Computed values

InScMn2O6 in P-3m1, -3.6% biaxial strain in the (0001) plane by LAK → magnetization M 0.80 μB/atom
FePtPd6 in P4/mmm by MACE-MPA-0 (machine-learned potential) → elastic constant C44 96.65 GPa
NbMo in #166 by PBEsol → minimum optical phonon frequency ω_min at the Γ point (imaginary modes negative) 176.5 cm⁻¹
Sn2Ge2Se5S3, sheet, -2.4% biaxial strain in its plane by PBE (remark: doubtful) → conduction band minimum below the vacuum level 5.29 eV